PET-MAD-S 1.6 (machine-learned potential) run on Li2RaSnSe4 [I-42m, #121] (remark: without LO-TO splitting) finished: highest Γ-point phonon frequency = 261 cm^-1
PBEsol run on LaY2Ni4Zn2 [C2/m, #12] (remark: without LO-TO splitting) finished: highest Γ-point phonon frequency = 263 cm^-1